First-principles data

single Ti adatom on monolayer h-BN under 3% of biaxial tension by HSE06//r²SCAN+rVV10 (remark: the same calculation in r2SCAN+rVV10 missed its lab check on barriers) -> hopping diffusion barrier in the easiest direction 0.223 eV
adsorbed Ni monomer on Ag(111) stretched biaxially by 3% by r²SCAN+rVV10 (remark: not checked against measurements) -> hopping diffusion barrier in the easiest direction 0.068 eV
single W adatom on Cu(111) with 0.25 ML Ir substituted into the top layer by RPBE (remark: not checked against measurements; the adatom is metastable, as it's lower once it enters or rearranges the surface; it may sink or react before it hops; the added element's arrangement is assumed) -> hopping diffusion barrier in the easiest direction 0.570 eV, barrier for exchange with a surface atom 0.658 eV
a single C adatom on Au(111) by RPBE (remark: the same calculation in r2SCAN+rVV10 missed its lab check on barriers) -> hopping diffusion barrier in the easiest direction 0.529 eV